Computed values

PBEsol predicts that the Co-Pd-Ni compound Co2Pd4Ni5 (C2/m) has an atomic volume of 12.1 Å³ per atom.